DFT results

At the RPBE on r²SCAN geometries level, Au migration by the vacancy mechanism in TaC (Fm-3m) (on C's site, paired with a vacancy of C) (remark: the same calculation in r2SCAN missed its lab check) shows an extrinsic diffusion activation energy (fixed vacancy concentration) of 3.16 eV.
According to RPBE on r²SCAN geometries, Cu migration by the vacancy mechanism in TiN (Fm-3m) (on N's site, paired with a vacancy of N) (remark: the same calculation in r2SCAN missed its lab check) has an extrinsic diffusion activation energy (fixed vacancy concentration) of 2.53 eV.
At the RPBE on r²SCAN geometries level, Mg migration by the vacancy mechanism in NiAl (Pm-3m) (on Ni's site, paired with a vacancy of Ni) (remark: the same calculation in r2SCAN missed its lab check; an upper bound) shows an extrinsic diffusion activation energy (fixed vacancy concentration) of 2.36 eV.
According to PBEsol on r²SCAN geometries, vacancy-mediated migration of Na in hexagonal pentatitanium trisilicide (Ti5Si3) (P63/mcm) (Ti-site substitutional–vacancy pair, vacancy also on the Ti site) (remark: the same calculation in r2SCAN missed its lab check) has an extrinsic diffusion activation energy (fixed vacancy concentration) of 2.57 eV.
According to PBEsol on r²SCAN geometries, vacancy-mediated migration of Ru in cubic niobium carbide (NbC) (Fm-3m) (Nb-site substitutional–vacancy pair, vacancy also on the Nb site) (remark: the same calculation in r2SCAN missed its lab check; the ideal crystal is unstable in this method) has an extrinsic diffusion activation energy (fixed vacancy concentration) of 4.36 eV.
According to optB86b-vdW on r²SCAN geometries, vacancy-mediated migration of Si in tetragonal TiAlN2 (I41/amd) (ordered compound, not a random alloy, X_N–V_N pair (X = migrating atom)) (remark: the same calculation in r2SCAN missed its lab check) has an extrinsic diffusion activation energy (fixed vacancy concentration) of 2.54 eV.
At the PBEsol on r²SCAN geometries level, vacancy-mediated migration of Co in hexagonal Ti2AlN (P63/mmc) (Al-site substitutional–vacancy pair, vacancy also on the Al site) (remark: the same calculation in r2SCAN missed its lab check) shows an extrinsic diffusion activation energy (fixed vacancy concentration) of 0.88 eV.
At the r²SCAN level, Ru migration by the vacancy mechanism in TiSi2 (Fddd) (on Ti's site, paired with a vacancy of Ti, axes a < b < c) (remark: this method missed its lab check; an upper bound) shows an extrinsic diffusion activation energy (fixed vacancy concentration) of 3.87 eV.
At the r²SCAN level, vacancy-mediated migration of Si in hexagonal tantalum nitride (TaN) (P-6m2) (N-site substitutional–vacancy pair, vacancy also on the N site) (remark: this method missed its lab check; may not be converged with the cell's size) shows an extrinsic diffusion activation energy (fixed vacancy concentration) of 4.08 eV.
At the PBEsol on r²SCAN geometries level, vacancy-mediated migration of Ta in tetragonal copper dialuminide (CuAl2) (I4/mcm) (Al-site substitutional–vacancy pair, vacancy also on the Al site) (remark: the same calculation in r2SCAN missed its lab check) shows an extrinsic diffusion activation energy (fixed vacancy concentration) of 0.74 eV.
According to optB86b-vdW on r²SCAN geometries, vacancy-mediated migration of Al in tetragonal tungsten disilicide (WSi2) (I4/mmm) (Si-site substitutional–vacancy pair, vacancy also on the Si site) (remark: the same calculation in r2SCAN missed its lab check; may not be converged with the cell's size) has an extrinsic diffusion activation energy (fixed vacancy concentration) of 0.75 eV.
According to r²SCAN, vacancy-mediated migration of Ru in orthorhombic molybdenum mononitride (MoN) (Pnma) (on the Mo site, paired with a V_Mo, axes b < c < a) (remark: this method missed its lab check; the perfect host can distort, which makes this less sure; a lower path may be missing) has an extrinsic diffusion activation energy (fixed vacancy concentration) of 2.39 eV.
According to PBEsol on r²SCAN geometries, vacancy-mediated migration of Ru in cubic hafnium nitride (HfN) (Fm-3m) (N-site substitutional–vacancy pair, vacancy also on the N site) (remark: the same calculation in r2SCAN missed its lab check) has an extrinsic diffusion activation energy (fixed vacancy concentration) of 3.11 eV.
According to optB86b-vdW on r²SCAN geometries, Cu migration by the vacancy mechanism in WC (P-6m2) (on C's site, paired with a vacancy of C) (remark: the same calculation in r2SCAN missed its lab check) has an extrinsic diffusion activation energy (fixed vacancy concentration) of 2.22 eV.
At the r²SCAN level, Sn migration by the vacancy mechanism in MoSi2 (I4/mmm) (on Si's site, paired with a vacancy of Si) (remark: this method missed its lab check; may not be converged with the cell's size) shows an extrinsic diffusion activation energy (fixed vacancy concentration) of 0.30 eV.
At the RPBE on r²SCAN geometries level, vacancy-mediated migration of Co in hexagonal tantalum disilicide (TaSi2) (P6222) (Ta-site substitutional–vacancy pair, vacancy also on the Ta site) (remark: the same calculation in r2SCAN missed its lab check; an upper bound; a lower path may be missing) shows an extrinsic diffusion activation energy (fixed vacancy concentration) of 4.84 eV.